Computed values

According to HSE06-D3(BJ)//r2SCAN+rVV10, the reaction C6H15OSi* + H* → C6H16OSi at a full inhibitor layer of (tert-butyl)(dimethylamino)dimethylsilane (bound by SiMe2(tBu)(NMe2) + H* → SiC6H15* + C2H7N; 0.7 per nm²) on SiOCH model surface of methylated a-SiO₂ (2.8 Si-CH₃/nm², 1.4 OH/nm²) (1.45 nm² periodic slab model) (remark: r2SCAN+rVV10 missed its lab check on layers' densities and losses; from a constrained structure, not a true saddle; one patch of a glass that a learned potential made; the products lie above the transition state; the saddle may be that of another motion; the slab may have a lower form) has a barrier height of 5.90 eV.